Computed values

Q: What does RPBE//rev-vdW-DF2 give for the dissociation of adsorbed Al(N(CH3)2)(CH3)2 into adsorbed Al(CH3)2 and adsorbed N(CH3)2 on Al/Sc-terminated Al3Sc(111)?
A: The reaction barrier measured from the adsorbed reactant is 0.70 eV and the transition-state energy relative to the gas-phase reactant is 0.30 eV.

Q: What does r2SCAN+rVV10 give for a surface Mo atom (bonded to 10 Mo, and to Cl of the adsorbate; level with the adsorbate-free surface's top heavy atom; one of 6 alike) beside intact adsorbed MoCl5 on clean Mo(110) surface (coverage = 0.89/nm2) (remark: may be in another magnetic state; at best metastable, as a reacted form is lower)?
A: The smallest bonded Mo–Mo distance is 2.66 Å, the length of the longest molybdenum–molybdenum bond is 3.17 Å and the Mo(surface)-Cl(adsorbate) bond distance is 2.68 Å.

Task: estimate the PBE0-D3(BJ)//ωB97X-D3(BJ) result for gaseous Al(CH2tBu)Cl2 (name: dichloro(neopentyl)aluminium) (remark: not checked against measurements).
Answer: adiabatic electron affinity (AEA) 0.93 eV and E(neutral) − E(anion) at the anion's equilibrium geometry 2.00 eV

Task: estimate the r2SCAN+rVV10 result for MeSH adsorbed on bare Ir(111) (adsorbed without dissociation, 0.98/nm²).
Answer: deformation energy of the surface 0.11 eV, adsorbate strain energy (distortion/interaction analysis) 0.01 eV, adsorbate-surface interaction energy E_int at the adsorbed geometry -1.73 eV, nonlocal correlation contribution to the adsorption energy (dispersion) -0.35 eV, zero-point vibrational energy difference upon adsorption 0.06 eV and highest harmonic ν̃ of the adsorbate 3133 cm⁻¹

Q: What does PBE0-D3(BJ)//ωB97X-D3(BJ) give for the gas-phase dissociation SiH2(NEtMe) → SiH(NEtMe) + H (remark: not checked against measurements)?
A: The bond dissociation energy at 0 K is 2.22 eV.

Q: What does r2SCAN with semicore states give for an In atom (bonded to 6 O at 2.12 to 2.34 Å) in amorphous In-Ga-O with In:Ga = 3:1 (defect-free, melt-quenched sample 4) (remark: such values missed their lab check, which had only other elements; a learned potential made the glass)?
A: The QCC C_Q for In-115 is 190 MHz.

Q: What does PBEsol (partly with r2SCAN force constants) + T-matrix and Boltzmann transport give for Zn on Ga's site in α-Ga2O3 in R-3c (charge -1, no free-carrier scattering, 1e20 defects/cm³) (remark: the same calculation in r2SCAN missed its lab check on dopants that give free carriers; the defect's scattering is probably a little low)?
A: The ⟨τ_ph-def⁻¹⟩ at 1.5 THz is 0.16 ns⁻¹, the ⟨τ_ph-def⁻¹⟩ at 2 THz is 0.53 ns⁻¹, the ⟨τ_ph-def⁻¹⟩ at 3 THz is 5.7 ns⁻¹, the ⟨τ_ph-def⁻¹⟩ at 4 THz is 23 ns⁻¹, the ⟨τ_ph-def⁻¹⟩ at 6 THz is 29 ns⁻¹ and the ⟨τ_ph-def⁻¹⟩ at 8 THz is 67 ns⁻¹.

Q: What does r2SCAN on r2SCAN+rVV10 geometries give for the reaction Si-H + H2O → Si-OH + H2 of one molecule with one Si-H bond in amorphous Si36N22C28H54 (SiCN:H, [H] = 39 at.%) (cleavage of one 1.5 Å bond chosen for a low-lying transition state, between an attacked Si bonded to 1 H, 1 N and 2 C and a leaving H bonded to 1 Si) (remark: the same calculation in r2SCAN+rVV10 missed its lab check on reaction energies; the glass is a bond-switching model)?
A: The E_products − E_reactants (free molecule and empty glass as reactants, byproduct removed to the gas phase) is -1.06 eV.

Task: estimate the transition-state theory on r2SCAN+rVV10 result for tricarbonyl(2,3-dimethylbutadiene)ruthenium adsorbed on a full inhibitor layer of pyridine (bound by pyridine → C5H4N* + ½ H2; 4.7 per nm²), less one molecule per cell, on clean Cu(111) surface (surface cell area 1.48 nm², p = 10 Pa) (remark: not checked against measurements; with estimated vibrations).
Answer: log10 θ_eq of the intact molecule at 250 °C, neglecting reactions -6.5

Task: estimate the rev-vdW-DF2 on r2SCAN+rVV10 geometries result for single Ti atom on freestanding 1H-WSe2 monolayer with an Se divacancy formed by removing the top and bottom Se atoms of one column (remark: the same calculation in r2SCAN+rVV10 missed its lab check).
Answer: E_b at the lowest-energy site, relative to the free atom (positive = bound) 4.75 eV, transition-state energy for penetration relative to the free atom -2.38 eV, energy relative to an adatom on the pristine sheet at its deepest site -3.00 eV and energy difference between the penetration transition state and an adatom on the pristine sheet, positive if the transition state is higher -0.63 eV

Task: estimate the HSE06 result for substitutional defect Bi_Mo in an unsupported 2H-MoS2 sheet one monolayer thick.
Answer: most positive thermodynamically stable charge 1 e and q_min (stable charge states) -1 e

Q: What does PBEsol give for (K, Ta) co-doped Ruddlesden-Popper Sr3Ti2O7 (1 K on Sr sites and 1 Ta on Ti sites per 2 formula units) (lowest arrangement found, stress-free, space group Amm2) (remark: not checked against measurements; its symmetry isn't settled)?
A: The calculated band gap E_g is 1.95 eV.